Calculated properties

When orthorhombic Cs$_4$F$_3$Br in Pmmm, #47 is calculated with HSE06 (remark: doubtful), the direction-averaged hole mass m$_h$ (harmonic mean) is 1.089 m_e.

When orthorhombic ordered La$_2$YSb$_{0.5}$P$_{1.5}$ in Amm2, #38 is calculated with r2SCAN, the density is 5.783 g/cm3, the average nearest-neighbor distance ⟨d$_{NN}$⟩ is 2.996 Å, the a-axis lattice constant is 4.200 Å, the b-axis lattice constant is 11.44 Å, the unit-cell edge length c is 11.33 Å and the Sb–neighbour distance averaged over the 9 closest atoms is 3.287 Å.

We ran PET-OMAD-S (machine-learned potential) on a (11$\bar{2}$0)-oriented surface of trigonal CaScCu$_2$Ga$_2$ in P$\bar{3}$m1, #164 (4.3 Å film) and found that its surface energy γ is 1.30 J m⁻².

When an ultrathin sheet of orthorhombic TaPdTe$_5$ in Cmcm, #63 (2 layers) is calculated with r²SCAN+D3(BJ), the near-Fermi-level density of states (DOS, window half-width ≈ 0.2 eV) is 0.278 states/eV per atom.

When Sc3Zn4Al2 in C2/m is calculated with PET-OMAD-S (machine-learned potential), the heat of formation is -0.44 eV/atom.

We ran r²SCAN+SOC on Ge$_{\mathrm{Mo}}$ in gamma-MoC in P$\bar{6}$m2, #187 (1 in 18) and found that its near-Fermi-level density of states (DOS, window half-width ≈ 0.4 eV) is 0.278 states/eV per atom.

When a neutral Co vacancy in FeCo2Ga4 in I4/mmm (28-atom cell, from the pure elements) is calculated with PBEsol, the E$_f$ is 0.14 eV.

When monoclinic ordered CdSiAs$_{1.5}$P$_{0.5}$ in C2, #5 is calculated with r2SCAN, the static dielectric constant ε$_0$ is 13.4.

When a sheet of 2H-WTe2 in P63/mmc (1 layer) is calculated with LDA, the electron affinity (EA) is 3.94 eV.

When monoclinic ordered Cs$_{0.5}$Rb$_{0.5}$Na$_2$Ag$_3$P$_2$ in P2/m, #10 is calculated with r2SCAN, the average volume per atom is 24.2 Å³/atom.

We ran HSE06 on Ba$_{\mathrm{Sr}}$ in infinite-layer SrCuO$_2$ in P4/mmm, #123 (1 in 8) and found that its substitution energy E$_{sub}$ is 0.64 eV.

When a (1 0 0)-oriented surface of monoclinic VNiGe in P2$_1$/m, #11 (10.9 Å film) is calculated with r2SCAN, the average nearest-neighbor distance ⟨d$_{NN}$⟩ is 2.394 Å, the film thickness (nucleus to nucleus) is 10.11 Å and the shortest nearest-neighbor distance is 2.312 Å.